When acetylacetone (enol) adsorbed on hydroxylated monoclinic HfO2(-111), with 2.3 terminal OH, 2.3 bridging OH and 2.3 H2O per nm² (coverage 0.76 per nm², intact) is calculated with r2SCAN+rVV10 (remark: at best metastable, as a reacted form is lower in r2SCAN+rVV10), the min. d(O–Hf), adsorbate O to surface Hf is 2.23 angstrom, the O-H(surf)···O hydrogen bond length (shortest, H···O) is 1.90 angstrom, the largest O-H bond length change upon adsorption is -0.038 angstrom and the maximum change in C–C bond length upon adsorption is -0.014 angstrom.
When the loss of one H atom from adsorbed CH₃CH(CH₂)OH to the Ru(0001) surface, leaving CH₃C(CH₂)OH* and H* is calculated with rev-vdW-DF2 (remark: this method missed its lab check), the activation energy from the adsorbed reactant is 0.40 eV.
We ran LAK on interstitial O in a stack of amorphous HfO₂ sandwiched between TiN(001) electrodes (1.7 Å from the electrode's outer plane at interface 1, 8.6×10¹³ per cm²) (remark: one site in one model; the defect moves or rebonds away from this site) and found that its electrons donated by the defect to the electrode (Bader) is -0.97 and its Bader charge on O is -1.30 e.
When a 180° domain wall on the (110) plane of Pca2_1 Hf₀.₅Zr₀.₅O₂ (with the tetragonal pattern reversed and the polar layers in register, cations ordered in planes that alternate along b) is calculated with r2SCAN+rVV10, the lav(Hf), domain interior is 2.144 angstrom, the lav(Zr), domain interior is 2.160 angstrom, the mean bond length of Hf at the wall is 2.144 angstrom, the mean bond length of Zr at the wall is 2.161 angstrom, the mean Hf bond length at the transition state for domain-wall motion is 2.140 angstrom and the mean Zr bond length at the transition state for domain-wall motion is 2.163 angstrom.
We ran ωB97M-V/SMD//B3LYP-D4 with no outer waters on the aqueous equilibrium [BiCl4(H2O)2]⁻ + Cl⁻ ⇌ [BiCl5(H2O)]²⁻ + H2O (remark: this method missed its lab check; the method's mean absolute error on like measurements is 8.1 log units) and found that its log K for binding at 25 °C is 4.9 and its standard reaction free energy ΔG° at 25 °C is -27.9 kJ/mol.
We ran one-shot HSE06 on r2SCAN+rVV10 orbitals and geometries on free-standing TiO₂ in the rutile structure (P42/mnm, (100) slab, thickness = 6 cation layers) (2×2 cell, with 3 × (O replaced by NH) on each face per 54 Å² cell) (remark: not checked against measurements) and found that its surface energy σ (mean of both faces, relative to the crystal and free NH3 and H2O at 0 K) is 1.67 J m⁻² and its reaction energy relative to the bare film per O replaced by NH, with NH₃ consumed and H₂O released (negative if favorable) is 1.035 eV.
When the reaction Mo(MeCp)(CO)2(NO) → Mo(CO)2(NO)* + MeCp* (Mo(MeCp)(CO)2(NO) = dicarbonyl(methylcyclopentadienyl)(nitrosyl)molybdenum) on Cu₂O(100) with 5.6 bridging OH/nm² (model of native copper oxide) (1.43 nm² cell, gas at 10 Pa) is calculated with transition-state theory on HSE06-D3(BJ)//r2SCAN+rVV10 (remark: r2SCAN+rVV10 missed its lab check on sticking probabilities; the product can fall back, so it assumes a further step that takes 1 s; with estimated vibrations), the log10 of the net turnover frequency in s⁻¹ at 150 °C, neglecting competing reactions is -21.4, the log10 of the net turnover frequency in s⁻¹ at 250 °C, neglecting competing reactions is -20.2, the log10 of the net turnover frequency in s⁻¹ at 350 °C, neglecting competing reactions is -19.3 and the log10 of the net turnover frequency in s⁻¹ at 450 °C, neglecting competing reactions is -18.7.
We ran r2SCAN+rVV10 on the reaction Si-O + NH3 → Si-NH2 + H-O of one molecule with one Si-O bond in amorphous Si2N2O (at one 1.63 Å bond picked for a low transition state, with the attacked Si bonded to 3 O and 1 N, and the leaving O to 2 Si at an angle of 122° to the bond, at the transition state) (remark: a learned potential made the glass; the attacked bond doesn't fully break) and found that its imaginary frequency ν‡ with the rest of the glass network frozen is 731 cm-1, its leaving-group distance d(Si–O_lg) at the attacked Si is 1.92 angstrom, its distance between the attacked Si and the N of the molecule is 1.81 angstrom, its distance between the N of the molecule and the transferred H is 1.47 angstrom and its O(leaving)–H(transferred) distance is 1.10 angstrom.
When the reaction O-Si(OEt)3* + H → O-Si(OEt)2(OCHMe)* + H2 (hydrogen abstraction by a radical; following O-H* + Si(OEt)4 → O-Si(OEt)3* + EtOH; the grafted Si is bonded to one O of the surface) on hydroxylated α-cristobalite SiO₂(101) (single silanols, 4.9 OH/nm²) (1.63 nm² cell) is calculated with HSE06-D3(BJ)//r2SCAN+rVV10, the calculated pre-reaction bandgap of the thin slab with surface states included is 7.08 eV, the vacuum-referenced highest occupied level of the unreacted slab is -7.99 eV, the lowest unoccupied orbital energy of the unreacted slab on the vacuum scale is -0.90 eV, the calculated band gap Eg of the thin slab with surface states at the transition-state geometry is 3.24 eV, the calculated electronic gap of the thin slab model with its surface states following the reaction and release of any volatile product is 3.83 eV and the energy of the slab's highest occupied state with respect to vacuum after reaction and desorption of any gaseous byproduct is -5.09 eV.
When a Ga atom (neighbours O at 1.81, 1.83 and 1.92 Å; H at 1.60 Å; nearest metal Ga at 3.06 Å; 1.6 Å from the defect) at an O vacancy holding two H (charge +2; as one H on metal and a hydroxyl; the missing O was bonded to 2 In and 2 Ga; nearest metals Ga at 2.0 Å, In at 2.2 Å, Ga at 2.2 Å, In at 2.7 Å and Ga at 3.4 Å) in amorphous indium-gallium oxide (3:1 In:Ga) is calculated with HSE06 on r2SCAN geometries (remark: such values missed their lab check; a learned potential made the glass), the ⁷¹Ga quadrupole coupling C_Q (eQV_zz/h) is 20.4 MHz and the EFG asymmetry parameter η is 0.34.
We ran LAK on r2SCAN geometries on an O atom (bonded to 3 In; 3.03 Å from the defect) at an O vacancy holding one H (charge -1; as H on metal; the missing O was bonded to 3 In and 1 Ga; nearest metals In at 2.1 Å, In at 2.3 Å, Ga at 2.4 Å, In at 2.6 Å and Ga at 3.7 Å) in InGaZnO₄ with an amorphous structure (remark: such values missed their lab check; a learned potential made the glass; metals trap two of the electrons, and in HSE06 such forms are almost never as stable as charge +1) and found that its ¹⁷O QCC (C_Q) is 3.96 MHz.
When a Si dangling bond (backed by three Si) near the interface of SiO2 on Si0.75Ge0.25(001) strained to Si (0.8 Å into the Si0.75Ge0.25 from interface 2, total charge 0, reaction: Si• + H2 → Si-H + H) is calculated with HSE06 (remark: one path at one site in one model; the released atom ends up bonded, not free; an end point may not be fully relaxed; this method missed its lab check), the energy of the initial state with respect to the neutral dangling bond plus free H₂ is 0.30 eV, the apparent reaction barrier measured from the isolated neutral dangling bond and gaseous H₂ is 1.39 eV and the reaction energy at infinite separation of reactants and products is 1.17 eV.
We ran scalar-relativistic PBE0 on an isolated neutral S–Re atom pair (lowest electronic state found, classical scattering by the repulsive part of the potential, by centre-of-mass energy) (remark: not checked against measurements) and found that its momentum transfer cross-section σmt at a collision energy of 100 eV is 4.01 Å², its momentum transfer cross-section σmt at a collision energy of 300 eV is 2.52 Å², its momentum transfer cross-section σmt at a collision energy of 1000 eV is 1.34 Å² and its momentum transfer cross-section σmt at a collision energy of 3000 eV is 0.690 Å².
We ran one-shot HSE06 on r2SCAN+rVV10 orbitals and geometries on an unsupported 8-cation-layer ZrO₂ (1̄01) slab cleaved from the monoclinic P21/c phase (with 1 H2O taken up on each face per 35 Å² cell) (remark: this method missed its lab check; sensitive to the arrangement of H; the k-mesh can miss a band edge) and found that its average bulk-referenced IP of the two surfaces is 7.72 eV.
When an unsupported 8-cation-layer Hf₀.₅Zr₀.₅O₂ (111) slab cleaved from the monoclinic P21/c phase (Hf and Zr in alternate planes, in-plane lattice relaxed, with areas as cut, bare) is calculated with r2SCAN+rVV10 (remark: the same calculation in HSE06 missed its lab check; the k-mesh can miss a band edge), the ionization energy (IE) from the bulk VBM to the higher of the two faces' vacuum levels is 7.32 eV and the IP (bulk VBM, lower-vacuum-level side) is 7.28 eV.
We ran binary-encounter-Bethe (BEB) theory on Hartree-Fock orbitals with an ωB97M-V threshold on gaseous WI (name: tungsten monoiodide) (remark: not checked against measurements; its ionization threshold is unsure; Hartree-Fock's electronic state may differ from DFT's) and found that its electron-impact ionisation rate coefficient for Maxwellian electrons at kT = 2 eV is 1.2e-15 m³/s, its electron-impact ionisation rate coefficient for Maxwellian electrons at kT = 3 eV is 6.8e-15 m³/s, its electron-impact ionisation rate coefficient for Maxwellian electrons at kT = 5 eV is 3.2e-14 m³/s and its electron-impact ionisation rate coefficient for Maxwellian electrons at kT = 10 eV is 1.2e-13 m³/s.